Compound  Symmetry  Case  Functional  Remark  Formation energy [eV]
NaGaGeO₄  I-4, tetragonal  neutral F interstitial, relative to the pure elements, supercell of 35 atoms  HSE06  -  0.07
Hf₃Nb₃TiC₇  Cm, monoclinic  neutral vacancy on the C sublattice (site 5 of 7), relative to the pure elements, supercell of 42 atoms  PET-OMAD-S (machine-learned potential)  -  0.54
Sr₃ScIn₁₂  P4/mmm, tetragonal  neutral vacancy on the Sr sublattice (site 2 of 2), relative to the pure elements, supercell of 32 atoms  WC  doubtful: it includes the strain energy of another functional's geometry  2.36
Pt₄NiCuAl₉  Cm, monoclinic  neutral vacancy on the Al sublattice (site 8 of 9), relative to the pure elements, supercell of 45 atoms  HSE06  doubtful: it includes the strain energy of another functional's geometry  2.05
PtSTe  C2/m, monoclinic  neutral O interstitial, relative to the pure elements, supercell of 36 atoms  HSE06+D3(BJ)  doubtful: it includes the strain energy of another functional's geometry  -0.79
YCrO₄F  C2/m, monoclinic  neutral vacancy on the Cr sublattice, relative to the pure elements, supercell of 28 atoms  rSCAN  doubtful: it includes the strain energy of another functional's geometry  9.97
CaPtGe  P31m, trigonal  neutral Pt self-interstitial, relative to the pure elements, supercell of 27 atoms  PET-OMat-S (machine-learned potential)  -  0.99
SnSiGe2  P-4m2  neutral Ge-on-Si antisite, 32-atom cell, from the pure elements  PBEsol  -  -0.09
Ga₂AlN₂P  P3m1, trigonal  neutral vacancy on the Ga sublattice (next to 1 N), relative to the pure elements, supercell of 24 atoms  PET-OMAD-S (machine-learned potential)  -  1.03
AgGaAl5  P4/mmm  neutral Ag vacancy, 28-atom cell, from the pure elements  LAK  doubtful: it includes the strain energy of another functional's geometry  0.82
YGa6Al  P4/mmm  neutral Al vacancy, 64-atom cell, from the pure elements  PBEsol  -  0.31
NiAl  I4₁/amd, tetragonal  neutral vacancy on the Al sublattice, 36-atom host supercell, Ni-rich regime  SOGGA  doubtful: it includes the strain energy of another functional's geometry  1.32
Mg₂Ni₃In₃  P6₃/mcm, hexagonal  neutral Mg self-interstitial, relative to the pure elements, supercell of 32 atoms  HSE06  doubtful: it includes the strain energy of another functional's geometry  0.36
Mg₂ScSbO₆  R3, rhombohedral  neutral vacancy on the Sb sublattice, relative to the pure elements, supercell of 40 atoms  LDA  doubtful: it includes the strain energy of another functional's geometry  13.13
Ti₂WIn  P4/mmm, tetragonal  neutral W-on-Ti antisite defect, relative to the pure elements, supercell of 32 atoms  PET-OMat-S (machine-learned potential)  -  0.90
Si₄C  C2/m, monoclinic  neutral vacancy on the Si sublattice (site 2 of 4), 30-atom host supercell, Si-rich regime  r2SCAN  -  2.20
Hf₅Ru₄Zn  P4/mmm, tetragonal  neutral vacancy on the Hf sublattice (site 1 of 3), relative to the pure elements, supercell of 40 atoms  BEEF-vdW  doubtful: it includes the strain energy of another functional's geometry  4.08
GeSi₁₃  P1, triclinic  neutral Ge-on-Si antisite defect (site 4 of 7), 42-atom host supercell, Ge-rich regime  r2SCAN  -  0.04
ZnGa2SnN4  I-4  neutral Zn-on-Sn antisite, 40-atom cell, from the pure elements  PBEsol  -  2.70
InGa3As2Sb2  Cmm2  neutral In-on-Ga antisite (site 2 of 2), 32-atom cell, from the pure elements  HSE06  doubtful: it includes the strain energy of another functional's geometry  0.15
Ga3Al4As2Sb5  P1  neutral Al vacancy (site 2 of 4), 28-atom cell, from the pure elements  r2SCAN  -  2.75
pašavaite (Pd₃Pb₂Te₂)  -  neutral vacancy on the Pd sublattice (9-fold site), relative to the pure elements, supercell of 28 atoms  HSE06  doubtful: it includes the strain energy of another functional's geometry  1.26
SrAuZnGa₂  I-4m2, tetragonal  neutral vacancy on the Au sublattice, relative to the pure elements, supercell of 25 atoms  r²SCAN+SOC  doubtful: it includes the strain energy of another functional's geometry  1.46
ScMoB2  Amm2  neutral B vacancy (8-fold site), 28-atom cell, from the pure elements  vdW-DF3-opt1  doubtful: it includes the strain energy of another functional's geometry  2.66
FeAg₃F₇  Cmmm, orthorhombic  neutral vacancy on the F sublattice (4-fold site), relative to the pure elements, supercell of 33 atoms  r2SCAN  not the ground state  2.11
Mg₂RhAl₄Ge₂  C2/m, monoclinic  neutral vacancy on the Ge sublattice, relative to the pure elements, supercell of 36 atoms  HSE06  doubtful: it includes the strain energy of another functional's geometry  1.79
La₂AgSi  P2₁/m, monoclinic  neutral Si self-interstitial, relative to the pure elements, supercell of 32 atoms  r2SCAN  -  -0.19
PdAu7  Fm-3m  neutral Pd vacancy, 32-atom cell, Pd-rich  TM  doubtful: it includes the strain energy of another functional's geometry  1.49
Pt3Au2Cu4  C2/m  neutral Pt-on-Cu antisite (next to 3 Au, 3 Cu and 6 Pt), 36-atom cell, from the pure elements  r2SCAN  -  0.16
V₃W₂Al  P4/mmm, tetragonal  neutral W-on-Al antisite defect, relative to the pure elements, supercell of 24 atoms  HSE06  doubtful: it includes the strain energy of another functional's geometry  0.62
BaAu₂GaSi  P4/nmm, tetragonal  neutral vacancy on the Ga sublattice, relative to the pure elements, supercell of 30 atoms  HSE06  doubtful: it includes the strain energy of another functional's geometry  1.07
Hf₃TiC₂N₂  C2/m, monoclinic  neutral N self-interstitial, relative to the pure elements, supercell of 48 atoms  SG4  doubtful: it includes the strain energy of another functional's geometry  2.84